DFT results

[r2SCAN] Nb3MoO8 [Cm], (010) surface, ending in Nb3MoO8 over Nb3MoO8: E_surf = 0.8 J m⁻²
[HSE06] CaTiO3 [Cmcm], (010) face, outermost layer Ca2O2, subsurface O, from the bulk band edges: IP = 4.9 eV
[r²SCAN with HSE06 band edges] La3AlO6 [Cmc21], interstitial Al, in the growth that favours it most (remark: further charges may be stable): E_f(q = +3, EF = E_VBM) = -8.27 eV, E_f(q = +2, EF = E_VBM) = -4.03 eV, E_f(q = +1, EF = E_VBM) = 0.10 eV
[HSE06] Ca2MgSi2O7 [P-42_1m], (001) face, outermost layer a half layer of Ca, subsurface 2 O, from the bulk band edges: IP = 4.9 eV
[r²SCAN with HSE06 band edges] Ag3BiO3 [I41], interstitial O, in equilibrium with the phases into which the crystal would decompose (remark: further charges may be stable): E_f(q = 0, EF = E_VBM) = 1.57 eV, E_f(q = -1, EF = E_VBM) = 2.49 eV, E_f(q = -2, EF = E_VBM) = 3.72 eV
[r2SCAN] Ag2CrO2(PO4) [C2/m], (201) surface, ending in Ag2O over 3 O: outward shift δz of outer O atoms with respect to mid-slab = 0.00 Å, outward shift δz of outer Ag atoms with respect to mid-slab = -0.30 Å
[r2SCAN] BaSn2O3 [C2/c], (010) face, outermost layer Ba, subsurface O: outward shift δz of outer Ba atoms with respect to mid-slab = -0.25 Å
[r2SCAN] LaIr2SnP [P4/nmm], (001) face, outermost layer a half layer of La, subsurface Ir and, on the other side, outermost layer a half layer of La, subsurface Sn: average surface energy = 1.44 J m⁻², average isotropic surface stress (positive = tensile) = 0.8 N/m
[r2SCAN] LaNiGe2 [Cmcm], (131) face, outermost layer Ni, subsurface Ge: vacuum work function = 3.6 eV
[HSE06] Sr2NbN3 [C2/c], Nb on the Sr site, 8f site, fractional coordinates 0.23, 0.12, 0.42: charge-state transition level (-/0) referenced to the VBM = 2.92 eV, charge-state transition level (-/0) under the CBM = 0.44 eV
[r²SCAN with HSE06 band edges] CdGa4As4Se [R3m], F substituting for Se, growth conditions giving the lowest defect formation energy (remark: further charges may be stable): formation energy with the Fermi level at midgap = 0.51 eV
[r²SCAN+rVV10] Ba12RhPt5 [C2/m], (001) face, outermost layer 3 Ba, subsurface RhPt2: vacuum work function = 2.4 eV
[r²SCAN with HSE06 band edges] BaSnF6 [R-3], Sb substituting for Sn: PL FWHM (300 K, hole capture, initial charge -1) = 0.82 eV
[r2SCAN] NaCl-type TmN, (110) face, outermost layer TmN, subsurface TmN, from the bulk band edges (remark: 4f levels left out): IP = 3.3 eV
[HSE06] Mg2WO5 [Cmcm], (010) face, outermost layer 2 O, subsurface 2 Mg, from the bulk band edges: IP = 8.2 eV
[r2SCAN] HfZrO4 [Pc], complex formed by Ga substituting for Hf and Ti substituting for Hf, compositionally ordered alloy: charge-state transition level (-/0) referenced to the VBM = 0.31 eV, charge-state transition level (2-/-) referenced to the VBM = 3.52 eV, charge-state transition level (3-/2-) referenced to the VBM = 4.33 eV
[r²SCAN+rVV10 with HSE06 band edges] BaTeS3 [Pnma], Te-site vacancy, growth conditions giving the lowest defect formation energy: E_f(q = +2, EF = E_VBM) = -0.41 eV, E_f(q = +1, EF = E_VBM) = -0.02 eV, E_f(q = 0, EF = E_VBM) = 0.76 eV, E_f(q = -1, EF = E_VBM) = 3.26 eV, E_f(q = -2, EF = E_VBM) = 4.60 eV, E_f(q = -3, EF = E_VBM) = 7.13 eV
[r²SCAN with HSE06 band edges] Cu3P4S3Br3 [Pnma], S vacancy, site 4c at 0.44 0.25 0.38, in equilibrium with the phases into which the crystal would decompose: E_f(q = 0, EF = E_VBM) = 1.17 eV, E_f(q = -1, EF = E_VBM) = 3.14 eV, E_f(q = -2, EF = E_VBM) = 5.65 eV
[r2SCAN] LaGaN [R-3m], (01-12) surface, ending in La over Ga: vacuum work function = 2.7 eV
[r²SCAN+U] orthorhombic LiVO(PO4), (101) face, outermost layer O, subsurface a half layer of Li and VO2: average surface energy = 0.87 J m⁻², occupied surface-state level above the bulk VBM = 0.39 eV, empty surface state depth below EC = 0.33 eV, average isotropic surface stress (positive = tensile) = 0.0 N/m
[r²SCAN with HSE06 band edges] SrLuCuS3 [Cmcm], La substituting for Sr: charge-state transition level (0/+) referenced to the VBM = 2.23 eV, charge-state transition level (0/+) under the CBM = 0.04 eV
[r2SCAN] SrHg2 [Imma], (011) face, outermost layer Hg, subsurface Sr: outward shift δz of outer Hg atoms with respect to mid-slab = -0.15 Å
[r²SCAN with HSE06 band edges] polar orthorhombic HfO2 [Pca2_1], S substituting for O, 4a site at (0.13, 0.43, 0.36) (remark: further charges may be stable): charge-state transition level (2+/4+) referenced to the VBM = 1.09 eV, charge-state transition level (2+/4+) under the CBM = 4.99 eV, charge-state transition level (0/2+) referenced to the VBM = 1.83 eV, charge-state transition level (0/2+) under the CBM = 4.25 eV
[r2SCAN] LaBN2 [P-1], (010) face, outermost layer N, subsurface B, from the bulk band edges: IP = 5.0 eV
[r2SCAN] low clinoenstatite MgSiO3, (100) face, outermost layer a half layer of Mg, subsurface O: average surface energy = 1.73 J m⁻², occupied surface-state level above the bulk VBM = 0.58 eV, empty surface state depth below EC = 0.87 eV, average isotropic surface stress (positive = tensile) = -2.4 N/m
[HSE06] MoS1.872O0.128 [R3m], disordered solid solution: calculated energy band gap = 1.4 eV
[HSE06] SiO2 [C2/c], (11-2) face, outermost layer O, subsurface O, from the bulk band edges: electron affinity = 2.0 eV [observed: SiO2 (amorphous): electron affinity = 0.9 eV (298 K)]
[r²SCAN+rVV10 with HSE06 band edges] BaB2Se4 [Cc], N substituting for Se, 4a site at (0.31, 0.05, 0.79) (remark: further charges may be stable): charge-state transition level (-/0) referenced to the VBM = 0.95 eV, charge-state transition level (-/0) under the CBM = 1.98 eV
[HSE06] Y3Au3Bi4 [I-43d], Zr substituting for Y: charge-state transition level (0/+) referenced to the VBM = 0.74 eV, charge-state transition level (0/+) under the CBM = 0.00 eV
[r2SCAN] TiVMn2 [P4/mmm], isolated Nb solute atom (remark: it replaces Ti): solution enthalpy at the solid solubility limit = 0.27 eV, volume change ΔV = 2.9 Å³ per solute atom, solute magnetic moment = -0.8 Bohr magnetons
[r²SCAN+rVV10 with HSE06 band edges] NaDySe2 [R-3m], native Na interstitial, growth conditions giving the lowest defect formation energy: E_f(q = +1, EF = E_VBM) = -1.19 eV, E_f(q = 0, EF = E_VBM) = 1.39 eV
[r²SCAN+rVV10 with HSE06 band edges] CuInTe2 [I-42d], N substituting for Te, growth conditions giving the lowest defect formation energy: formation energy with the Fermi level at midgap = 2.60 eV